First-principles data

bare (100) face of W, one impact of a neutral 15 eV He atom, incident along the normal, on a line that passes 0.77 Å from W at the top and 1.23 Å from W 1.5 Å below the top, slab at 0 K; r2SCAN molecular dynamics (remark: one trajectory, not a mean); greatest depth of the He (below the host's highest atom, negative above it): -0.67 Å; closest approach of the projectile to any W atom: 1.19 Å; greatest recoil energy of any of the slab's W atoms: 0.54 eV